Calculated properties

HSE06-D3(BJ)//r2SCAN+rVV10 gives the etch step (*O)SiF3 + NF3(g) → *ONF2 + SiF4(g) (NF3 breaking the last Si-O back bond; once the site has reacted with 1 HF) on amorphous SiO₂ with 4.1 × 10¹⁴ F atoms/cm² (four-coordinate Si site, Si-F = 1.56/1.57/1.57 Å and Si-O = 1.61 Å in the initial state, 1.61 Å bond dissociates, 1.45 nm² periodic cell) (remark: r2SCAN+rVV10 missed its lab check on barriers; a lower path may exist; one patch of a glass that a learned potential made; one site of one small amorphous model; the surface is metastable, as it has a lower form) an intrinsic activation barrier (referenced to the adsorbed reactants) of 2.47 eV, a relative TS energy (separated reactants = 0) of 2.35 eV, a ΔE‡_rev (adsorbed products → TS) of 2.74 eV and an overall activation energy (maximum energy rise from any state to any later state, desorption included) of 2.47 eV.